Calculated properties

When CH2CH2NCH2 on Al-terminated Ni2Al3(10-11) is calculated with rev-vdW-DF2, the work-function difference between the surface with and without the adsorbate, one adsorbate per 1.21 nm² is -0.17 eV and the highest harmonic vibrational frequency of the adsorbate is 2942 cm-1.